Computed values

Task: estimate the DD-PBE0 on HSE06 geometries result for the (Ta_Hf–Zr_Hf) defect complex in ferroelectric orthorhombic hafnium oxide (charge 0, spin 1/2, about C1 symmetry, nucleus: Zr with 7 O at 2.04 to 2.28 Å, part of the defect, 3.77 Å from the atom with the most spin) (remark: hardly checked against measurements for such a metal; the isotropic part is numerically unsure by about 3 MHz; the electron may be partly the host's own; the isotropic part lacks core polarization).
Answer: ⁹¹Zr isotropic hyperfine coupling constant 5.01 MHz

Q: What does DD-PBE0 on HSE06 geometries give for the (N_O–W_Hf) defect complex in ordered Hf₀.₅Zr₀.₅O₂ [Pc] (polar orthorhombic phase, Hf and Zr in alternate (001) planes, charge -1, spin 1, on the O site with 2 Hf and 2 Zr at a mean 2.19 Å, about C1 symmetry, nucleus: Zr with 6 O at 2.07 to 2.27 Å and 1 N at 2.09 Å, 3.4 Å from the atom with the most spin) (remark: hardly checked against measurements for such a metal; the isotropic part is numerically unsure by about 3 MHz; the isotropic part lacks core polarization)?
A: The ⁹¹Zr isotropic hyperfine coupling constant is -4.83 MHz.